DFT results

## ZrS3 on Cu2WS4
r²SCAN+rVV10 results
binding energy: 13.25 meV/Å²
spacing: 3.304 Å
interface dipole: -0.034 eV

## ScAu/AlGaN2(000-1) Schottky junction
r²SCAN with HSE06 band edges results
remark: this method failed its lab check
electron barrier: 1.62 eV
hole barrier: 2.56 eV

## P63mc GaN(10-10) covered by P-31c Ti6O(10-10)
r²SCAN+rVV10 results
remark: this method failed a lab check: work of separation
work of separation: 3.49 J/m²

## F-43m ZnTe(110) deposited on Pnma LaYO3(001)
r²SCAN+rVV10 with HSE06 band edges results
valence offset (film less substrate): 1.98 eV
conduction offset (film less substrate): -2.34 eV

## I41/amd In2S3(001) covered by Cmc21 Bi2SiO5(100)
r²SCAN+rVV10 results
work of separation: 0.69 J/m²
shortest distance across: 2.17 Å
interface dipole: -1.04 eV

## β-(Al0.125Ga0.875)2O3/β-AlGaO3 on β-Al1.25Ga0.75O3(001)
a dielectric-dependent hybrid with spin–orbit coupling results
remark: this method failed a lab check: barrier for holes
hole barrier from the first layer into the second: 0.109 eV

## Rh(001) on an Al2O3(100) (β-gallia type) substrate
r²SCAN+rVV10 results
spacing: 2.30 Å

## Fm-3m Al(111) covered by P63/mmc V2AlC(0001)
r²SCAN+rVV10 results
work of separation: 5.00 J/m²
shortest distance across: 2.69 Å
contact potential: 0.91 eV

## P63/mmc Hf(10-11)/F-43m ZnTe(110) stack
r²SCAN+rVV10 with HSE06 band edges results
remark: this method failed a lab check: a barrier's change between two metals on one substrate
electron barrier: 0.78 eV
hole barrier: 1.26 eV

## interface between crystalline Ta3NbC4 and HfO2, interfacial oxygen 7 nm⁻²
r²SCAN results
remark: a learned potential made the glass; this method failed its lab check
effective work function: 3.988 eV

## I-42m Cu2HgSiTe4(110) covered by P-6m2 MoP(10-11)
r²SCAN+rVV10 results
shortest distance across: 2.40 Å
interface dipole: -0.28 eV

## Pm-3m HoMg(100)/P-4m2 AlGaAs2(001) [zincblende (100)] stack
r²SCAN+rVV10 with HSE06 band edges results
remark: this method failed a lab check: a barrier's change between two metals on one substrate; 4f levels left out
electron barrier: 0.76 eV
hole barrier: 0.99 eV

## Mo on GaSb(110)
r²SCAN with HSE06 band edges results
remark: this method failed a lab check: a barrier's change between two contacts on one III–V crystal; this method failed a lab check: a barrier's change between two nitrides or other such compounds on Si or Ge
electron barrier: 0.23 eV
hole barrier: 0.30 eV

## β-AlIn0.5Ga0.5O3/β-(Al0.625Ga0.375)2O3 on β-Al0.25Ga1.75O3(−201)
a dielectric-dependent hybrid with spin–orbit coupling results
electron barrier from the first layer into the second: 0.772 eV
computed first layer's gap: 5.113 eV
computed second layer's gap: 6.442 eV

## Sr(111) on Ta2O5(100) (B-type pentoxide structure)
r²SCAN+rVV10 with HSE06 band edges results
electron barrier: 0.43 eV

## Ni3Ge/InAlAs2(001) Schottky junction
r²SCAN with HSE06 band edges results
remark: this method failed its lab check
electron barrier: 0.53 eV
hole barrier: 0.83 eV

## Amm2 BaTiO3(100) covered by Im-3m Fe(100)
r²SCAN+rVV10 results
remark: this method failed a lab check: work of separation
work of separation: 2.90 J/m²

## P6/mmm LaCu2(10-10) on F-43m InSb(110)
r²SCAN+rVV10 results
shortest distance across: 2.50 Å
interface dipole: -0.08 eV

## amorphous Mg0.9Y0.1O1.05 on 4H-SiC
r²SCAN results
remark: a learned potential made the glass
insulator density: 3.203 g/cm³
insulator's optical permittivity: 3.020

## a-SiO2/largely crystalline HfO2 stack with a dipole layer of TmO_x, 10.9×10¹⁴ cations cm⁻²
r²SCAN with HSE06's opening results
remark: a learned potential made the glass; this method failed its lab check; 4f levels left out
computed slab gap: 4.878 eV

## interface between largely disordered Ba3Nb and Al2O3, interfacial oxygen 4.5 nm⁻²
r²SCAN results
remark: a learned potential made the glass; this method failed its lab check
effective work function: 2.732 eV

## Al(001) on a wurtzite-type AlN(10−10) substrate
r²SCAN+rVV10 results
remark: this method failed its lab check
work of separation: 2.14 J/m²
work of adhesion (at most twice the metal's surface energy): 2.14 J/m²
contact angle: 38 degrees

## P-4m2 InGaSb2(001) [zincblende (100)] covered by P42/mnm FeF2(001)
r²SCAN+rVV10 results
work of separation: 0.85 J/m²
shortest distance across: 2.31 Å
interface dipole: -0.21 eV

## Fm-3m Mg2Ge(110) deposited on Ibam Ba2ZnAs2(010)
r²SCAN+rVV10 with HSE06 band edges results
valence offset (film less substrate): 0.43 eV
conduction offset (film less substrate): -0.27 eV